First-principles data

Calculations on In2GaP3 [I-4m2] (-1.5% biaxial strain in the (001) plane) with HSE yield a calculated Eg of 1.7 eV.